compound  case  theory  remark  result
amorphous SiO$_2$ with 4.1 OH groups/nm²  N atom (in C16H41HfN4; bonded to 2 C and Hf; N-C 1.46 Å, N-Hf 2.01 Å) of reacted Hf(NEt2)4 (turned into C16H41HfN4 (with H from the slab, on O)), coverage 0.34 × 10¹⁴ cm⁻²  r2SCAN ΔSCF on r2SCAN+rVV10 geometries  its lab check passed, but had no case like this; one small patch, and a learned potential made the glass; the surface is metastable, as it has a lower form; other products may be lower  N 1s BE (vs. E$_{vac}$ of the adsorbate-free surface, one-point calibration to experiment) 402.86 eV
hydroxylated α-Al$_2$O$_3$(0001) surface with 15.3 bridging OH groups per nm²  band of the Al-O stretch of OH bonded to two Al (3 modes per cell) at the reacting site after the step O-H* + Hf(MeCp)2Me(OMe) → O-Hf(MeCp)2(OMe)* + CH4, 1.4 nm² surface cell  rev-vdW-DF2  the product may have lower forms  mean internuclear distance r of the bonds taking part in the stretch 1.800 Å